[HSE06 hybrid DFT] Si (silicon), complex formed by a substitutional Au dopant and the F interstitial, charge +1, spin 1/2, about Cs symmetry, nucleus: Si with 4 Si at 2.34 to 2.37 Å, 5.6 Å from the atom with the most spin: site spin magnetisation (Voronoi-cell integration) = 0.009 electrons, s-orbital spin population in the atom's PAW sphere = 0.002 electrons, integrated p spin density inside the atomic PAW sphere = 0.002 electrons